GeSi$_3$ (space group P3m1), uniaxial [0001] strain of -1.6% by PBE0@PBE → calculated band gap 1.50 eV